Calculated properties

Compound, Space group, Case, Functional, Remark, C_Q(⁶⁷Zn) [MHz], Integrated spin magnetization in the atom's Voronoi volume [electrons]
wurtzite ZnO, P6_3mc, "Li–S defect pair (Li(Zn)–S(O)), charge 0, spin 1/2, about Cs symmetry, nucleus: Zn with 3 O at 1.93 to 1.95 Å and 1 S at 2.30 Å, 2.3 Å from the atom with the most spin", r2SCAN on HSE06 geometries, this charge is never the stable one, 16.9, 0.014